Simulation summary

Compound  Symmetry  Functional  Electronic permittivity  Refractive index  Birefringence  Reflectance below the gap  Electronic polarisability [Å³ per formula unit]
Mn2Tl2O7  Fd-3m  DFT-HSE06  7.56  2.75  0.000  0.218  20.0